Q: What does rigid-ion Morse (force field) give for fluorite-type SiO2 (Fm-3m)?
A: The total energy with respect to the C2221 structure is 1144 meV/atom.